DFT results

According to DSH, a neutral missing H atom in CaCdPH (P63mc) (32-atom simulation cell) has a M_tot per cell of 1 μB and a largest local spin magnetic moment μ_spin of 0.119 μB.

According to HSE06 hybrid DFT, the (10-10) surface of Ta2RuN3 (P-62m) (4.4 Å film) has a work function of 4.63 eV.

According to MACE-MPA-0+D3(BJ) (machine-learned potential), a neutral missing Pb atom in CsPbI3 (Cmcm) (30-atom supercell, elemental reference states) has a defect formation enthalpy ΔH_f of 2.88 eV.

At the HSE06 hybrid DFT level, the (1 1 0) Mg2CdN2 surface (I4/mmm) (slab thickness = 4.4 Å) shows a calculated band gap of 1.48 eV.